DFT results

Σ19 [-111](532) symmetric tilt boundary in face-centred cubic Cu by r2SCAN (remark: this method missed its lab check) → grain boundary energy 0.943 J/m², excess volume per area 0.24 Å